1. B3O9RbZn4 (space group P2/c), neutral rubidium vacancy, at the Rb-rich extreme: DFT (r2SCAN) formation energy before relaxation 5.44 eV, change in total magnetization 0.9 Bohr magnetons
2. La11Mn3C18 (space group R-3), (11-20) surface, ending in half a plane of La over 3 C, from the bulk band edges: DFT (r2SCAN) conduction band minimum below the vacuum level 1.92 eV
3. hafnon (HfO4Si), titanium atom occupying a hafnium lattice site next to a hydrogen interstitial: PBE0 (+/0) donor level above the valence band 3.71 eV, (0/2-) transition level above the valence band 5.64 eV, (2-/3-) triple acceptor level above the valence band 6.94 eV
4. SSeSi (space group Cmmm), fluorine atom occupying a selenium lattice site: hybrid DFT (HSE06) (+/0) donor level above the valence band 1.27 eV, (+/0) donor level below the conduction band 1.77 eV, (0/-) acceptor level above the valence band 2.18 eV, (0/-) acceptor level below the conduction band 0.86 eV
5. GeHf3 (space group P4_2/n), (110) facet, outermost layer 2 Hf, subsurface HfGe: DFT (r2SCAN) mean of the two principal surface stresses (tension positive) 0.6 N/m
6. beta-Ga2O3 (space group C2/m), Al on Ga's site next to F on O's site: DFT (r2SCAN) binding energy (Al(Ga) (q = 0) + F(O) (q = +1) → (Al(Ga)–F(O)) (q = +1), energy cost of separating the pair) 0.00 eV
7. Si2N2O (space group Cmc21), B on Si's site next to B on Si's site: hybrid DFT (HSE06) (remark: shallow levels aren't counted) q_min (most negative stable charge) -2 e
8. Ag3NbS2Se2 (space group Cmm2), tungsten atom occupying a niobium lattice site, at the allowed chemical potentials that minimize its formation energy: r2SCAN+rVV10 with HSE06 band edges ΔHf (EF = E_VBM + Eg/2) 1.88 eV